Ba8As3PI4 in No. 166; r²SCAN+rVV10; V_zz at the As nucleus: 3.05 ×10²¹ V/m²; quadrupole asymmetry parameter for arsenic: 0.13; As quadrupolar coupling constant C_Q (absolute value): 22.9 MHz; position of the highest-frequency peak in the arsenic NQR spectrum: 11.5 MHz; V_zz at the P nucleus: 1.21 ×10²¹ V/m²; quadrupole asymmetry parameter for phosphorus: 0.00